SiH2(NHtBu)2 adsorbed on GaN(0001), with OH on three in four of the top Ga atoms and H2O on the rest, coverage 0.95 per nm², intact by r2SCAN+rVV10 (remark: not checked against measurements; the slab has an unscreened polarization field; the surface is metastable, as it has a lower form) → adsorption energy, negative when adsorption is favourable -0.89 eV
Ta(CH₃)₃Cl₂ on the Si-terminated (101̄2) surface of TaSi₂ precovered with 17.7 Ta/nm², 1.53 nm² cell by r2SCAN+rVV10//rev-vdW-DF2 (remark: the same calculation in rev-vdW-DF2 missed its lab check on clean surfaces; the surface itself rearranges; it may split as it lands; the layer has a lower arrangement that the search missed) → surface binding energy of the adsorbate, E_b (negative if bound) -5.79 eV, change in E_ads with respect to the pristine surface (positive = less strongly bound) -4.53 eV
O3 adsorbed on Ru(10-15) precovered with 1.2 chd per nm², 1.69 nm² cell, chd: 1,3-cyclohexadiene by optB88-vdW//rev-vdW-DF2 (remark: the same calculation in rev-vdW-DF2 missed its lab check on clean surfaces; includes a transfer of charge that depends on the cell, and is probably overstated; an adsorbed state may be short-lived; only a state on top of the layer, and a chemisorbed one may have been missed; it may split as it lands) → surface binding energy of the adsorbate, E_b (negative if bound) -0.71 eV
EtOH adsorbed on Si(100)-(2×1), with one Br on each dimer atom, coverage 0.85 per nm², intact by rev-vdW-DF2//r2SCAN+rVV10 (remark: not checked against measurements) → adsorption energy, negative when adsorption is favourable -0.25 eV